{"formula": "zirconium germanate", "sg": "No. 119", "case": "(100)-oriented surface, 7.7-Å-thick slab", "xc": "optB86b-vdW", "remark": "doubtful: it includes the strain energy of another functional's geometry", "surface energy [J/m2]": 1.02}
{"formula": "titanium monosilicide", "sg": "No. 65", "case": "(010)-oriented surface, 4.1-Å-thick slab", "xc": "GGA-PBEsol", "surface energy [J/m2]": 1.28}
{"formula": "niobium diarsenide", "sg": "No. 139", "case": "(110)-oriented surface, 4.8-Å-thick slab", "xc": "GGA-PBEsol", "surface energy [J/m2]": 1.06}
{"formula": "rock-salt hafnium monocarbide", "sg": "No. 225", "case": "(001)-oriented surface, 18.6-Å-thick slab", "xc": "GGA-PBEsol", "remark": "doubtful: it includes the strain energy of another functional's geometry", "surface energy [J/m2]": 1.97, "expt.": "HfC (phase not stated): mean surface energy = 2.13 J/m² (1723 K, multiphase equilibrium)"}
{"formula": "IrO2", "sg": "P42/mnm", "case": "(110) surface, 6.4 Å film", "xc": "RPBE", "remark": "doubtful: it includes the strain energy of another functional's geometry", "surface energy [J/m2]": 1.23}
{"formula": "ordered Ga0.8Al0.2P", "sg": "No. 44", "case": "(100)-oriented surface, 5.8-Å-thick slab", "xc": "r²SCAN", "surface energy [J/m2]": 1.00}
{"formula": "HfPdBi", "sg": "I4mm", "case": "(110) surface, 14.3 Å film", "xc": "GGA-PBE", "surface energy [J/m2]": 0.98}
{"formula": "ordered Sn0.5Si0.5O2", "sg": "No. 65", "case": "(010)-oriented surface, 16.3-Å-thick slab", "xc": "GGA-PBE", "surface energy [J/m2]": 1.08}
{"formula": "L12-ordered Au3Cu", "case": "(111)-oriented surface, 6.9-Å-thick slab", "xc": "PET-MAD-S 1.6 (machine-learned potential)", "surface energy [J/m2]": 0.97}
{"formula": "Ti2CN", "sg": "No. 166", "case": "(11-20)-oriented surface, 4.5-Å-thick slab", "xc": "vdW-DF2", "remark": "doubtful: it includes the strain energy of another functional's geometry", "surface energy [J/m2]": 3.04}
{"formula": "aluminum antimonide", "case": "(110)-oriented surface, 11.0-Å-thick slab", "xc": "r²SCAN+D3(BJ)", "surface energy [J/m2]": 0.79}
{"formula": "TiSiGe", "sg": "No. 13", "case": "(001)-oriented surface, 12.0-Å-thick slab", "xc": "GGA-PBE", "remark": "doubtful: it includes the strain energy of another functional's geometry", "surface energy [J/m2]": 1.60}
{"formula": "ordered Mg0.5Zn0.5O", "sg": "No. 8", "case": "(010)-oriented surface, 6.5-Å-thick slab", "xc": "GGA-PBE", "remark": "doubtful: it includes the strain energy of another functional's geometry", "surface energy [J/m2]": 1.24}
{"formula": "anti-CdI2-type dititanium oxide", "case": "(11-20)-oriented surface, 7.4-Å-thick slab", "xc": "LDA", "remark": "doubtful: it includes the strain energy of another functional's geometry", "surface energy [J/m2]": 2.48}
{"formula": "potassium phosphide", "sg": "No. 194", "case": "(0001)-oriented surface, 4.9-Å-thick slab", "xc": "LDA", "surface energy [J/m2]": 0.26}
{"formula": "Cu3Au-type La3In", "case": "(111)-oriented surface, 5.9-Å-thick slab", "xc": "GGA-PBE", "surface energy [J/m2]": 0.71}
{"formula": "Ga5As2Sb3", "sg": "R3m", "case": "(11-20) surface, 8.4 Å film", "xc": "GGA-PBE", "remark": "doubtful: it includes the strain energy of another functional's geometry", "surface energy [J/m2]": 0.42}
{"formula": "TiNiGe", "sg": "Pnma", "case": "(100) surface, 9.2 Å film", "xc": "LDA", "surface energy [J/m2]": 2.69}
{"formula": "D0a NbNi3", "case": "(100)-oriented surface, 8.5-Å-thick slab", "xc": "MACE-MPA-0 (machine-learned potential)", "surface energy [J/m2]": 2.20}
{"formula": "zinc silicon nitride", "sg": "No. 166", "case": "(11-20)-oriented surface, 7.1-Å-thick slab", "xc": "GGA-PBE", "remark": "doubtful: the cell's symmetry or starting geometry may have kept it from a lower structure", "surface energy [J/m2]": 2.01}
{"formula": "sodium cuprate(III)", "sg": "No. 12", "case": "(100)-oriented surface, 5.7-Å-thick slab", "xc": "GGA-PBE", "surface energy [J/m2]": 0.22}
{"formula": "PtSn4", "sg": "No. 68", "case": "(001)-oriented surface, 9.6-Å-thick slab", "xc": "GGA-PBE", "surface energy [J/m2]": 0.58}
{"formula": "SnS2", "sg": "Fd-3m", "case": "(001) surface, 5.3 Å film", "xc": "GGA-PBE", "surface energy [J/m2]": 0.28}
{"formula": "4H hexagonal elemental silver", "case": "(0001)-oriented surface, 11.8-Å-thick slab", "xc": "MS2", "remark": "doubtful: it includes the strain energy of another functional's geometry", "surface energy [J/m2]": 1.02, "expt.": "Ag (Fm-3m): mean surface energy = 1.1 J/m² (at the melting point)"}